[optB88-vdW//rev-vdW-DF2] SiH3OC(CH3)(CHC(CH3)(O)) adsorbed on Ru/Si-terminated CsCl-type RuSi(110) (remark: the same calculation in rev-vdW-DF2 missed its lab check on binding energies; a lower, chelated state may have been missed): harmonic-oscillator adsorption free energy at 10 Pa, 200 °C = -0.53 eV, harmonic-oscillator adsorption free energy at 10 Pa, 300 °C = -0.20 eV, harmonic-oscillator adsorption free energy at 10 Pa, 400 °C = 0.14 eV
[r2SCAN+rVV10//rev-vdW-DF2] Al(CH3CH(CH2)CH3)2(CH3O) adsorbed on Al-terminated Al3Ta(110) (remark: the same calculation in rev-vdW-DF2 missed its lab check on binding energies; a bond is so stretched that an adsorbate may be little more than its pieces; some starts fell apart, so it may be short-lived): harmonic-oscillator adsorption free energy at 10 Pa, 200 °C = -1.05 eV, harmonic-oscillator adsorption free energy at 10 Pa, 300 °C = -0.74 eV, harmonic-oscillator adsorption free energy at 10 Pa, 400 °C = -0.44 eV
[rev-vdW-DF2] SiH3OC(CH3)(CHC(CH3)(O))/PtSi(011) (Si-terminated, cell axes b < a < c) (remark: this method missed its lab check on binding energies; a lower, chelated state may have been missed): harmonic-oscillator adsorption free energy at 10 Pa, 200 °C = -1.04 eV, harmonic-oscillator adsorption free energy at 10 Pa, 300 °C = -0.74 eV, harmonic-oscillator adsorption free energy at 10 Pa, 400 °C = -0.44 eV
[rev-vdW-DF2] SiI4 adsorbed on the Si-terminated Mo3Si(110) surface (remark: this method missed its lab check on binding energies; some starts fell apart, so it may be short-lived): harmonic-oscillator adsorption free energy at 10 Pa, 200 °C = -1.21 eV, harmonic-oscillator adsorption free energy at 10 Pa, 300 °C = -0.94 eV, harmonic-oscillator adsorption free energy at 10 Pa, 400 °C = -0.67 eV
[r2SCAN+rVV10//rev-vdW-DF2] Si-terminated MoSi2(10-11) slab (hexagonal bulk structure) with MoOI2 adsorbed (remark: the same calculation in rev-vdW-DF2 missed its lab check on binding energies): harmonic-oscillator adsorption free energy at 10 Pa, 200 °C = -3.14 eV, harmonic-oscillator adsorption free energy at 10 Pa, 300 °C = -2.83 eV, harmonic-oscillator adsorption free energy at 10 Pa, 400 °C = -2.52 eV
[optB88-vdW//rev-vdW-DF2] AlH2F adsorbed on Rh(111) (remark: the same calculation in rev-vdW-DF2 missed its lab check on binding energies; a bond is so stretched that an adsorbate may be little more than its pieces): harmonic-oscillator adsorption free energy at 10 Pa, 200 °C = -2.21 eV, harmonic-oscillator adsorption free energy at 10 Pa, 300 °C = -1.97 eV, harmonic-oscillator adsorption free energy at 10 Pa, 400 °C = -1.73 eV
[r2SCAN+rVV10//rev-vdW-DF2] AlI adsorbed on Mo(110) (remark: the same calculation in rev-vdW-DF2 missed its lab check on binding energies): harmonic-oscillator adsorption free energy at 10 Pa, 200 °C = -2.44 eV, harmonic-oscillator adsorption free energy at 10 Pa, 300 °C = -2.20 eV, harmonic-oscillator adsorption free energy at 10 Pa, 400 °C = -1.96 eV
[optB88-vdW//rev-vdW-DF2] NH3/Cu(111) adsorption system (remark: the same calculation in rev-vdW-DF2 missed its lab check on binding energies): harmonic-oscillator adsorption free energy at 10 Pa, 200 °C = 0.41 eV, harmonic-oscillator adsorption free energy at 10 Pa, 300 °C = 0.61 eV, harmonic-oscillator adsorption free energy at 10 Pa, 400 °C = 0.82 eV
[rev-vdW-DF2] Al(CH3)3/Ru(0001) adsorption system (remark: this method missed its lab check on binding energies; some starts fell apart, so it may be short-lived): harmonic-oscillator adsorption free energy at 10 Pa, 200 °C = -0.49 eV, harmonic-oscillator adsorption free energy at 10 Pa, 300 °C = -0.20 eV, harmonic-oscillator adsorption free energy at 10 Pa, 400 °C = 0.08 eV
[RPBE//rev-vdW-DF2] CH2CHCHCH2/Ir(211) adsorption system (remark: the same calculation in rev-vdW-DF2 missed its lab check on binding energies): harmonic-oscillator adsorption free energy at 10 Pa, 200 °C = -0.88 eV, harmonic-oscillator adsorption free energy at 10 Pa, 300 °C = -0.60 eV, harmonic-oscillator adsorption free energy at 10 Pa, 400 °C = -0.32 eV
[r2SCAN+rVV10//rev-vdW-DF2] cyclo-CH(CH2CH3)CH2CH2CH2CH2/CoSi2(110) (Co/Si termination) (remark: the same calculation in rev-vdW-DF2 missed its lab check on binding energies): harmonic-oscillator adsorption free energy at 10 Pa, 200 °C = 0.49 eV, harmonic-oscillator adsorption free energy at 10 Pa, 300 °C = 0.76 eV, harmonic-oscillator adsorption free energy at 10 Pa, 400 °C = 1.02 eV
[rev-vdW-DF2] Si2H6 adsorbed on Si-terminated TiSi(210) (axes b < c < a) (remark: this method missed its lab check on binding energies; an adsorbate has partly split): harmonic-oscillator adsorption free energy at 10 Pa, 200 °C = -0.57 eV, harmonic-oscillator adsorption free energy at 10 Pa, 300 °C = -0.30 eV, harmonic-oscillator adsorption free energy at 10 Pa, 400 °C = -0.02 eV
[rev-vdW-DF2] SiCl3F adsorbed on the Si-terminated TaSi2(10-12) surface (remark: this method missed its lab check on binding energies): harmonic-oscillator adsorption free energy at 10 Pa, 200 °C = 0.81 eV, harmonic-oscillator adsorption free energy at 10 Pa, 300 °C = 1.05 eV, harmonic-oscillator adsorption free energy at 10 Pa, 400 °C = 1.28 eV
[optB88-vdW//rev-vdW-DF2] atomic F adsorbed on Si-terminated C54-TiSi2(111) (remark: the same calculation in rev-vdW-DF2 missed its lab check on binding energies): harmonic-oscillator adsorption free energy at 10 Pa, 200 °C = -4.01 eV, harmonic-oscillator adsorption free energy at 10 Pa, 300 °C = -3.81 eV, harmonic-oscillator adsorption free energy at 10 Pa, 400 °C = -3.61 eV
[r2SCAN+rVV10//rev-vdW-DF2] CH3CHCHC(CH3)O adsorbed on the Al/Ir-terminated IrAl(110) surface (remark: the same calculation in rev-vdW-DF2 missed its lab check on binding energies): harmonic-oscillator adsorption free energy at 10 Pa, 200 °C = -0.64 eV, harmonic-oscillator adsorption free energy at 10 Pa, 300 °C = -0.33 eV, harmonic-oscillator adsorption free energy at 10 Pa, 400 °C = -0.02 eV
[rev-vdW-DF2] MoCl3 adsorbed on the Si-terminated Mo5Si3(110) surface (remark: this method missed its lab check on binding energies): harmonic-oscillator adsorption free energy at 10 Pa, 200 °C = -3.44 eV, harmonic-oscillator adsorption free energy at 10 Pa, 300 °C = -3.15 eV, harmonic-oscillator adsorption free energy at 10 Pa, 400 °C = -2.86 eV
[rev-vdW-DF2] SiCl2 adsorbed on the Ni/Si-terminated NiSi(111) surface (remark: this method missed its lab check on binding energies): harmonic-oscillator adsorption free energy at 10 Pa, 200 °C = -1.08 eV, harmonic-oscillator adsorption free energy at 10 Pa, 300 °C = -0.82 eV, harmonic-oscillator adsorption free energy at 10 Pa, 400 °C = -0.56 eV
[rev-vdW-DF2] C6H6 on tetragonal WSi2(112) with Si termination (remark: this method missed its lab check on binding energies): harmonic-oscillator adsorption free energy at 10 Pa, 200 °C = 0.29 eV, harmonic-oscillator adsorption free energy at 10 Pa, 300 °C = 0.56 eV, harmonic-oscillator adsorption free energy at 10 Pa, 400 °C = 0.82 eV
[optB88-vdW//rev-vdW-DF2] HN(CH3)2 adsorbed on Al/Ni-terminated NiAl(110) (remark: the same calculation in rev-vdW-DF2 missed its lab check on binding energies): harmonic-oscillator adsorption free energy at 10 Pa, 200 °C = 0.14 eV, harmonic-oscillator adsorption free energy at 10 Pa, 300 °C = 0.39 eV, harmonic-oscillator adsorption free energy at 10 Pa, 400 °C = 0.64 eV
[r2SCAN+rVV10//rev-vdW-DF2] SiHCl3 adsorbed on Co(0001) (remark: the same calculation in rev-vdW-DF2 missed its lab check on binding energies; some starts fell apart, so it may be short-lived): harmonic-oscillator adsorption free energy at 10 Pa, 200 °C = 0.66 eV, harmonic-oscillator adsorption free energy at 10 Pa, 300 °C = 0.89 eV, harmonic-oscillator adsorption free energy at 10 Pa, 400 °C = 1.12 eV
[rev-vdW-DF2] CH3N(CH3)CH2CHCH2(ads) on Al-terminated CuAl2(001), θ phase (remark: this method missed its lab check on binding energies): harmonic-oscillator adsorption free energy at 10 Pa, 200 °C = -0.41 eV, harmonic-oscillator adsorption free energy at 10 Pa, 300 °C = -0.10 eV, harmonic-oscillator adsorption free energy at 10 Pa, 400 °C = 0.21 eV
[optB88-vdW//rev-vdW-DF2] cyclo-CH2CH2CH2CH2CH2/CoAl(110) (Al/Co termination) (remark: the same calculation in rev-vdW-DF2 missed its lab check on binding energies): harmonic-oscillator adsorption free energy at 10 Pa, 200 °C = 0.59 eV, harmonic-oscillator adsorption free energy at 10 Pa, 300 °C = 0.84 eV, harmonic-oscillator adsorption free energy at 10 Pa, 400 °C = 1.08 eV
[r2SCAN+rVV10//rev-vdW-DF2] HfBr3 adsorbed on the Hf/N-terminated HfN(100) surface (remark: the same calculation in rev-vdW-DF2 missed its lab check on binding energies): harmonic-oscillator adsorption free energy at 10 Pa, 200 °C = -3.30 eV, harmonic-oscillator adsorption free energy at 10 Pa, 300 °C = -3.01 eV, harmonic-oscillator adsorption free energy at 10 Pa, 400 °C = -2.72 eV
[r2SCAN+rVV10//rev-vdW-DF2] SiF3I adsorbed on Si-terminated NbSi2(10-12) (remark: the same calculation in rev-vdW-DF2 missed its lab check on binding energies): harmonic-oscillator adsorption free energy at 10 Pa, 200 °C = 0.85 eV, harmonic-oscillator adsorption free energy at 10 Pa, 300 °C = 1.09 eV, harmonic-oscillator adsorption free energy at 10 Pa, 400 °C = 1.32 eV
[rev-vdW-DF2] AlH(CH3)F adsorbate on Al-terminated γ-TiAl (110) (remark: this method missed its lab check on binding energies): harmonic-oscillator adsorption free energy at 10 Pa, 200 °C = -0.54 eV, harmonic-oscillator adsorption free energy at 10 Pa, 300 °C = -0.28 eV, harmonic-oscillator adsorption free energy at 10 Pa, 400 °C = -0.01 eV
[r2SCAN+rVV10//rev-vdW-DF2] atomic Br adsorbed on N-terminated ε-TaN(10-11) (remark: the same calculation in rev-vdW-DF2 missed its lab check on binding energies): harmonic-oscillator adsorption free energy at 10 Pa, 200 °C = -3.52 eV, harmonic-oscillator adsorption free energy at 10 Pa, 300 °C = -3.32 eV, harmonic-oscillator adsorption free energy at 10 Pa, 400 °C = -3.12 eV
[optB88-vdW//rev-vdW-DF2] SiClF3* on the Ni-terminated δ-Ni2Si(100) surface (axes b < a < c) (remark: the same calculation in rev-vdW-DF2 missed its lab check on binding energies): harmonic-oscillator adsorption free energy at 10 Pa, 200 °C = 0.64 eV, harmonic-oscillator adsorption free energy at 10 Pa, 300 °C = 0.88 eV, harmonic-oscillator adsorption free energy at 10 Pa, 400 °C = 1.11 eV
[optB88-vdW//rev-vdW-DF2] CH2NH adsorbed on the Si-terminated NiSi2(111) surface (remark: the same calculation in rev-vdW-DF2 missed its lab check on binding energies): harmonic-oscillator adsorption free energy at 10 Pa, 200 °C = -0.13 eV, harmonic-oscillator adsorption free energy at 10 Pa, 300 °C = 0.13 eV, harmonic-oscillator adsorption free energy at 10 Pa, 400 °C = 0.39 eV
[RPBE//rev-vdW-DF2] Al(C2H5)2Br adsorbed on Al/Sc-terminated Al3Sc(111) (remark: the same calculation in rev-vdW-DF2 missed its lab check on binding energies; some starts fell apart, so it may be short-lived): harmonic-oscillator adsorption free energy at 10 Pa, 200 °C = 0.79 eV, harmonic-oscillator adsorption free energy at 10 Pa, 300 °C = 1.06 eV, harmonic-oscillator adsorption free energy at 10 Pa, 400 °C = 1.33 eV
[rev-vdW-DF2] AlBr adsorbed on W(110) (remark: this method missed its lab check on binding energies): harmonic-oscillator adsorption free energy at 10 Pa, 200 °C = -1.65 eV, harmonic-oscillator adsorption free energy at 10 Pa, 300 °C = -1.41 eV, harmonic-oscillator adsorption free energy at 10 Pa, 400 °C = -1.17 eV
[r2SCAN+rVV10//rev-vdW-DF2] SiCl3CH3 adsorbate on the Si termination of HfSi(210) (axis convention b < c < a) (remark: the same calculation in rev-vdW-DF2 missed its lab check on binding energies): harmonic-oscillator adsorption free energy at 10 Pa, 200 °C = 0.47 eV, harmonic-oscillator adsorption free energy at 10 Pa, 300 °C = 0.72 eV, harmonic-oscillator adsorption free energy at 10 Pa, 400 °C = 0.96 eV